Computed values

According to DFT-PBEsol, transgranular (lattice) diffusion of Cd in fcc Cu (remark: the same calculation in r2SCAN missed its lab check) has a Qd, including any defect formation of 1.83 eV.